First-principles data

Within HSE, Sn_Zn in cubic ZnTe (zinc telluride) (space group F-43m, No. 216) (ground-state structure at each charge state q) (remark: not checked against measurements) is found to have an ε(+2/+1) − E_VBM at ΔV/V = -1.5% (hydrostatic) of 0.721 eV, an ε(+2/+1) − E_VBM at ΔV/V = +1.5% (hydrostatic) of 0.723 eV, a defect level E(+2/+1) − E_v, (001) biaxial strain of -2% of 0.658 eV, a defect level E(+2/+1) − E_v, (001) biaxial strain of +2% of 0.623 eV, a CTL (+2/+1) referenced to the valence band edge at -1% strain, uniaxial loading along [110] of 0.671 eV and a CTL (+2/+1) referenced to the valence band edge at +1% strain, uniaxial loading along [110] of 0.695 eV.